{"formula": "Ca3PdPt", "sg": "P2_1/c, #14", "xc": "r2SCAN meta-GGA", "EFG tensor eigenvalue V_zz for Pt [×10²¹ V/m²]": -15.5, "platinum electric field gradient (EFG) asymmetry parameter": 0.89}
{"formula": "ThCr2Si2-type BaRh2As2", "xc": "r2SCAN meta-GGA", "thermal expansivity due to electrons [ppm/K]": 0.5}